{"formula": "MgNiTc2O6", "sg": "R32", "xc": "r2SCAN+U", "formation energy [eV/atom]": -1.90}
{"formula": "Cs4Mg3F10", "sg": "I4/mmm", "xc": "r2SCAN", "formation energy [eV/atom]": -3.41}
{"formula": "K6Ni2O7", "sg": "P-1", "xc": "r2SCAN", "formation energy [eV/atom]": -1.28}
{"formula": "Ni3Fe2TiO8", "sg": "P4_332", "xc": "r2SCAN+U", "formation energy [eV/atom]": -1.86}